Calculated properties

monoclinic Al9TaTi2 (C2/m, monoclinic), (1 0 0) slab, film thickness 6.8 Å
functional: r²SCAN
surface energy: 1.68 J/m^2

cubic Bi2SnHg (Fm-3m, cubic), (1 1 0) slab, film thickness 8.1 Å
functional: WC
remark: doubtful: it includes the strain energy of another functional's geometry
surface energy: 0.41 J/m^2